[r2SCAN+rVV10] substrate-free HfO₂ film 3 cation layers thick, cut parallel to the (100) plane of the monoclinic P21/c crystal, before adsorption (remark: not checked against measurements; it may have no barrier to the lower form; only metastable): ⟨d_bond⟩ in cation layer 1 from the higher-E_vac face = 2.077 angstrom, ⟨d_bond⟩ in cation layer 2 from the higher-E_vac face = 2.122 angstrom, ⟨d_bond⟩ in cation layer 3 from the higher-E_vac face = 2.016 angstrom